Calculated properties

TASK predicts that Mg10Zn3Ga3 (P-62m) has an electronic density of states near the Fermi level (within about 0.4 eV) of 0.306 states/eV per atom.

hybrid DFT (HSE06) predicts that a neutral Mg-site vacancy (V_{Mg}) (11-fold site) in Mg8Pt6Sc (#148) (30 atoms per supercell) has an electronic density of states near the Fermi level (within about 0.4 eV) of 0.320 states/eV per atom.

HSEsol predicts that AuGa4Ge3Sr2 (#115) has an electronic density of states near the Fermi level (within about 0.4 eV) of 0.267 states/eV per atom.

hybrid DFT (HSE06) gives Ge6Ir4La (#121) an electronic density of states near the Fermi level (within about 0.4 eV) of 0.220 states/eV per atom.